DFT results

(101) surface of α-cristobalite SiO2 with 4.9 Q³ silanols/nm², band of the O-H stretch of weakly hydrogen-bonded OH bonded to Si (the lower in wavenumber of 2 such; 4 modes per cell) at the reacting site before the step O-H* + MoOCl4 → O-MoOCl3* + HCl, A_cell = 1.6 nm²
functional: PBEsol
remark: not checked against measurements; rough, from few k-points
in-plane infrared intensity Ix + Iy per cell: 2100 km/mol